{"compound": "H-containing amorphous SiOCN (11 at.% H, simulated as Si40O40N18C10H14)", "system": "one Kr atom, bottleneck ring of one model cell (9 Si, 2 C, 4 N, 3 O), center-to-nearest-atom distance 1.82 Å in the undisturbed glass, minimum contact distance 2.44 Å (Kr···H)", "method": "transition-state theory on r2SCAN+rVV10", "remark": "not checked against measurements; the glass is a bond-switching model; may hold only below about 10^4 Pa; uncertain by an order of magnitude or more; a real film may be far more permeable", "log₁₀[P/(mol m⁻¹ s⁻¹ Pa⁻¹)] (that cell, dilute gas, 25 °C)": -43.8}
{"compound": "3C-SiC", "space_group": "F-43m", "system": "substitutional zirconium impurity at the carbon site, uncharged defect, zirconium relaxed away from the ideal site, effectively an interstitial with an adjacent vacancy", "method": "r2SCAN", "minimum principal value of the onsite force-constant tensor Φii of the zirconium atom [eV/Å²]": 15.0, "middle eigenvalue of the on-site force-constant matrix of Zr [eV/Å²]": 33.2, "on-site force constant of Zr along the stiffest direction [eV/Å²]": 33.2}
{"compound": "m-ZrO2", "system": "complex of a vacant oxygen site and a vacant oxygen site, charge +1, spin 1/2, on the O site with 4 Zr at a mean 2.21 Å and the O site with 3 Zr at a mean 2.09 Å, about C1 symmetry, nucleus: Zr with 6 O at 2.05 to 2.18 Å, 4.14 Å from the atom with the most spin", "method": "HSE06", "remark": "hardly checked against measurements for such a metal; much of the isotropic part may be the PAW potential's error; the isotropic part is numerically unsure by about 3 MHz; the orbital term is left out, and may be large; the isotropic part lacks core polarization", "isotropic hyperfine parameter a for zirconium-91 [MHz]": -51.8}
{"compound": "monoclinic HfO2", "space_group": "P21/c", "system": "interstitial nitrogen atom, μ_tot(q = -1) = 0 μB, μ_tot(q = -2) = 1 μB", "method": "HSE06", "remark": "one charge is never the lowest (negative U); the carrier changes its orbital on the way; one vibration describes it poorly; the host also self-traps holes; such barriers missed their lab check, and real ones can be far lower", "height of the crossing point above the initial-state minimum in the configuration coordinate diagram, hole capture at q = -2 [eV]": 0.58}
{"compound": "hexagonal AlN", "space_group": "P63mc", "system": "substitutional As on the N site at the (10-10) IDB*, net charge 0 e", "method": "r2SCAN", "remark": "not checked against measurements", "segregation energy at the site closest to the fault plane (negative = bound) [eV]": 0.110, "segregation energy at the lowest-energy site near the fault (negative = bound) [eV]": -0.038}
{"compound": "rutile-phase TiO2 doped substitutionally with 2 Al in place of Ti and interstitially with 2 H per 8 formula units", "system": "lowest-energy config. found, stress σ = 0, s.g. P1", "method": "r2SCAN+rVV10", "remark": "not checked against measurements", "Al-site ECoN": 6, "maximum Al displacement from the ideal position [Å]": 0.04, "maximum O displacement from the ideal position [Å]": 0.24, "average length of the bonds to hydrogen [Å]": 0.983, "minimum bond length around H [Å]": 0.981, "H-site ECoN": 1}
{"compound": "bare (110)-oriented tungsten surface", "system": "ordered monolayer of the thiol C12H23F3S (R-SH → RS* + ½ H2, R = 12,12,12-trifluorododecyl), grafting density 3.54 molecules/nm², 1 per simulation cell", "method": "BEEF-vdW on rev-vdW-DF2 geometries", "remark": "this kind of calculation missed its lab check; such changes were mostly too negative", "ΔΦ [eV]": -1.45}
{"compound": "neutral complex [Ca(HO2)(OH)(H2O)5] in water", "system": "distorted pentagonal bipyramidal, singlet, ligand bound by 1 OH, protonated at coordinated O; ligand, in any protonation state: peroxide", "method": "B3LYP-D4/C-PCM with no outer waters", "bond length from Ca to the ligand's OH [Å]": 2.558, "Ca–OH distance [Å]": 2.209, "shortest calcium–water bond length [Å]": 2.450, "maximum Ca–O distance to coordinated water [Å]": 2.482}
{"compound": "cluster of 5 Au atoms on the bare TiN(100) surface", "system": "most favorable lying-down configuration", "method": "r2SCAN+rVV10", "minimum Au-Au interatomic distance in the cluster [Å]": 2.64, "d_min to surface Ti [Å]": 2.62, "Bader charge transfer from the cluster to the support (positive when the cluster loses electrons) [e]": -1.75, "Σm_Hirshfeld over the cluster atoms (spin only) [μ_B]": 0.0, "cluster–support adhesion energy, E_adh (gas-phase cluster fixed in the adsorbed geometry as reference, positive for binding) [eV]": 8.53}
{"compound": "the gas-phase reaction CoCl2(PH3) → CoCl2 + PH3", "method": "PBE0-D3(BJ)", "R(Co-P_LG) in the reactant, LG = leaving group [Å]": 2.394, "summed Wiberg-Mayer bond order to the departing ligand": 0.39, "relaxed force constant (1/compliance constant) of the scissile bond [N/m]": 75, "total Bader charge of the departing ligand in the reactant complex [e]": 0.19, "vertical electronic dissociation energy (unrelaxed fragments) [kJ/mol]": 100}
{"compound": "(Ga, Sb) co-doped anatase TiO2 (4 Ga_Ti + 4 Sb_Ti in 8 f.u.)", "system": "space group P2/c, lowest-energy configuration sampled, fully relaxed at zero pressure", "method": "r2SCAN+rVV10", "remark": "not checked against measurements", "calculated Eg [eV]": 2.5}
{"compound": "gas-phase reaction GeCl3(OMe) → GeHCl3 + HCHO", "method": "r2SCAN-D4//PBE0-D3(BJ)", "remark": "not checked against measurements", "enthalpy change of the reaction at 298 K [kJ/mol]": 129.1}